Calculated properties

PBE gives Hg substituting for Ga in GaAlO3 in R-3 (1 in 8) (remark: doubtful: it includes the strain energy of another functional's geometry) a substitution energy of 6.33 eV.
rev-vdW-DF2 gives WZr2MoSe8 in Pmm2 an average DOS within approximately ±0.4 eV of the Fermi level of 0.577 states/eV per atom and a mixing energy relative to WMo3Se8 and WZr3Se8 in the Pmm2 structure of 50.45 meV atom⁻¹.
PBEsol predicts that Se substituting for Br in H2Cd2O2BrCl in P3m1 (1 in 4) has a cell parameter a of 3.665 Å, a cell parameter along the c axis of 10.59 Å, an average distance from the impurity site to the 6 nearest atoms of 2.776 Å and a relative change in volume per atom of 0.073 %.
PBE predicts that orthorhombic perovskite CaZrS3 has a mh* (harmonic average over directions) of 0.371 m₀.
PBE gives Al at the Ni position (Al(Ni)) (next to 3 As and 3 Se) in rhombohedral Ni4As3Se5 in R3, #146 (1 in 8) an average DOS within approximately ±0.4 eV of the Fermi level of 0.490 states/eV per atom.
r2SCAN gives YSc2In2N5 in C2/m a computed maximum gap around the Fermi energy of 1.801 eV and a computed HOMO-LUMO gap of 1.801 eV.
LDA predicts that trigonal SnPtS2Se2 in P3m1, #156 has a computed HOMO-LUMO gap of 0.103 eV.
r²SCAN+D3(BJ) predicts that As at the S position (As(S)) (site 2 of 3) in trigonal HfSnS3Se in P3m1, #156 (1 in 12) (remark: doubtful) has a substitution energy of 2.89 eV.
PBEsol gives As at the Se position (As(Se)) (site 6 of 7) in monoclinic Cd8SSe7 in Pm, #6 (14.3% As) a computed HOMO-LUMO gap of 0.000 eV.
SevenNet-0 (machine-learned potential) predicts that P at the Sb position (P(Sb)) in orthorhombic FeSb in Cmcm, #63 (1 in 16) has a substitution energy of -0.96 eV.
r2SCAN gives the (11-20) surface of wurtzite AlP in P63mc (11.7 Å film) a CBM depth below vacuum of 3.84 eV.
PBE predicts that the (11-20) surface of hexagonal Mg2PCl in P-6m2, #187 (6.7 Å film) has a CBM depth below vacuum of 3.25 eV.